Calculated properties

[SevenNet-0 (machine-learned potential)] B2 AgMg (space group Pm-3m, no. 221) (remark: without LO-TO splitting): highest zone-center phonon = 173 cm⁻¹
[DFT-PBEsol] La3Os4Fe4B6 (space group Fmm2): magnetic moment = 0.16 μB per atom
[DFT-PBEsol] cubic SrSnO3 (space group Pm-3m), at 7.5 GPa: theoretical band gap = 1.50 eV; vs measured: SrSnO3 (Pnma) at ambient pressure: band gap 4.16 eV
[DFT-PBE] paraelectric lithium niobate (space group R-3c, no. 167), at p = 8 GPa (remark: doubtful): hole mass (harmonic mean over directions) = 1.708 m_e